Calculated properties

With DFT (PBE), we obtain for Y₂AlSi₂ (Immm) (+0.75% equibiaxial strain in (001)) a density of states within about 0.2 eV of the Fermi level of 0.476 states/eV per atom.
Calculations on B2 CoGa (Pm-3m) with r2SCAN meta-GGA yield a density of states within about 0.2 eV of the Fermi level of 0.511 states/eV per atom and a mean Fermi velocity of 2.826 10⁵ m/s.
Calculations on SrTi₂HfO₆ (P4/mmm) with DFT (PBEsol) yield a density of states within about 0.2 eV of the Fermi level of 0.470 states/eV per atom.
Calculations on IrPtGeSi (Pm) (+1% equibiaxial strain in (010)) with DFT (PBE) yield a density of states within about 0.2 eV of the Fermi level of 0.183 states/eV per atom, an energy relative to the unstrained cell of 2.637 meV/atom and a mean in-plane stress, positive in tension of 2.728 GPa.
Calculations on ZrTiVSi₃ (Amm2) ([001], [010] shear strain component = +2.25%) with r2SCAN meta-GGA yield a density of states within about 0.2 eV of the Fermi level of 0.418 states/eV per atom, an energy relative to the unstrained cell of 2.756 meV/atom and a shear stress of 2.535 GPa.
Calculations on MoV₂NbC₄ (Pmm2) (external pressure of 5 GPa) with rev-vdW-DF2 yield a density of states within about 0.2 eV of the Fermi level of 0.770 states/eV per atom.
With DFT (PBE), we obtain for Sr2MgReO6 (Fm-3m) a density of states within about 0.2 eV of the Fermi level of 0.376 states/eV per atom, a spin polarisation near the Fermi level of 75.11 % and a largest spin moment on one atom of 0.727 μB.
Calculations on CoNiAl₂ (P4/mmm) ([100], [001] shear strain component = +1.5%) with DFT (PBE) yield a density of states within about 0.2 eV of the Fermi level of 0.462 states/eV per atom, a mean Fermi velocity of 4.871 10⁵ m/s, a spin polarisation near the Fermi level of 19.30 %, a largest spin moment on one atom of 0.521 μB, an energy relative to the unstrained cell of 1.055 meV/atom and a shear stress of 1.889 GPa.